Simulation summary

HSE06 predicts that a nickel atom occupying a hafnium lattice site in monoclinic hafnium(IV) oxide [P2₁/c, No. 14] (charge -1, spin 1/2, about C1 symmetry, nucleus: O with 2 Hf at 2.01 to 2.08 Å and 1 Ni at 2.14 Å, 2.14 Å from the atom with the most spin) (remark: the ground state is unsure) has a ¹⁷O HFC principal value A_ii (lowest in magnitude) of -43.9 MHz, an oxygen-17 hyperfine interaction tensor eigenvalue with the middle absolute value of -44.3 MHz, a ¹⁷O HFC principal value A_ii (greatest in magnitude) of -79.7 MHz and a core contribution to the ¹⁷O Fermi contact term of 8.87 MHz.
HSE06+rVV10 on r2SCAN+rVV10 geometries gives one Ag atom on free-standing monolayer 1H-MoS2 with three empty S columns about one ring (remark: the same calculation in r2SCAN+rVV10 missed its lab check) a binding energy at the most stable site, relative to the free atom (positive = bound) of 3.16 eV, a penetration transition-state energy vs. free atom of -1.20 eV, an energy at the most stable site relative to an adatom on the pristine sheet of -2.44 eV and a relative energy of the pass-through transition state (zero: adatom on pristine sheet) of -0.48 eV.
r2SCAN predicts that B migration by the vacancy mechanism in wurtzite GaN [P63mc] (path: the lowest for long-range travel, on Ga's site, paired with a vacancy of Ga, charge -3) (remark: a rival form or path lies close; not checked against measurements) has a diffusion barrier at -1.5% volume change under isotropic (hydrostatic) strain of 2.184 eV, a diffusion barrier at +1.5% volume change under isotropic (hydrostatic) strain of 1.944 eV, a migration barrier E_m (ε_biaxial = -2%, (001) plane) of 2.405 eV, a migration barrier E_m (ε_biaxial = +2%, (001) plane) of 1.732 eV, an activation energy for migration in the most favorable orientation, uniaxially stressed along [100] to -1% strain of 2.097 eV and an activation energy for migration in the most favorable orientation, uniaxially stressed along [100] to +1% strain of 2.003 eV.
LDA predicts that wurtzite Al₀.₇₅Sc₀.₂₅N doped with 2.08% B on the cation sites (stress-free, one quasi-random Al35Sc12BN48 cell, single domain) (remark: not checked against measurements) has a C11 of 329 GPa, a C12 of 159 GPa, a C13 of 138 GPa, a C33 of 230 GPa and a C44 of 105 GPa.